a free-standing (001) film of 6 cation layers cut from monoclinic (P21/c) ZrO2, 2×1 cell, bare, doped with 2 La for Zr and 1 O vacancy per 54 Å² cell, dopants in the second cation layer by PBEsol on r²SCAN+rVV10 geometries (remark: not checked against measurements; includes a lasting rearrangement of the host) -> energy of solution of lanthanum from hexagonal La₂O₃, forming monoclinic ZrO₂ -0.262 eV per La, change in vacuum-level discontinuity on dopant incorporation (surface near the dopants minus remote surface) -0.46 eV